We ran rev-vdW-DF2 on a sheet of BN (Fmm2) (4 layers) and found that its lowest optical phonon at the zone centre (negative if imaginary) is -36.39 cm⁻¹.